{"formula": "Ga2SeTe2", "sg": "R-3m", "xc": "optB88-vdW", "DOS within ~0.2 eV of EF [states/eV per atom]": 0.396}
{"formula": "AuNTi3", "sg": "Pm-3m", "case": "+3% biaxial strain in the (001) plane", "xc": "HISS", "remark": "doubtful: the cells may be in different spin or electronic states, so their differences needn't come from the stated change", "DOS within ~0.2 eV of EF [states/eV per atom]": 0.199, "spin polarisation of the electronic states near the Fermi level [%]": 0.83, "maximum local spin moment [μ_B]": 0.671, "strain energy Es [meV/atom]": -26.31}